Calculated properties

Crystal  Symmetry  Case  Theory  Remark  Result
IrRh2Si2  C2/m, No. 12  -  r2SCAN+SOC  -  density of states within about 0.4 eV of the Fermi energy 0.234 states/eV per atom
VHfCN  I-4m2, No. 119  -  DFT-PBEsol  -  density of states within about 0.2 eV of the Fermi energy 0.437 states/eV per atom; Hill-averaged shear modulus GH 189.2 GPa; aggregate Young's modulus Y (VRH) 461.5 GPa; C11 612.1 GPa; C12 130.7 GPa; C13 104.3 GPa
ordered CdPbS0.5Se1.5  P3m1, No. 156  -  DFT-r2SCAN  -  direction-averaged hole mass mh (harmonic mean) 0.729 m_0
rhombohedral LaFeO3  R-3c  -2% uniaxial strain along [0001]  DFT-PBEsol  -  calculated band gap 0.00 eV
TaZr2Mn  Immm, No. 71  in the TaNb2Mn lattice  DFT-HSE06  -  density of states within about 0.2 eV of the Fermi energy 0.661 states/eV per atom; average Fermi velocity 4.360 10⁵ m/s
NiAs-type CoSb  -  -  DFT-PBEsol  without LO-TO splitting  highest-frequency Γ mode without LO–TO splitting 279 cm^-1
VWPt6  P-6m2  -  DFT-PBEsol  -  density of states within about 0.2 eV of the Fermi energy 0.666 states/eV per atom; Hill-averaged shear modulus GH 114.0 GPa; aggregate Young's modulus Y (VRH) 303.0 GPa; C11 482.4 GPa; C12 212.6 GPa; C13 201.2 GPa
Mg3Zn3S5Se  P3m1  -  PET-OMAD-S (machine-learned potential)  -  E_form -1.08 eV/atom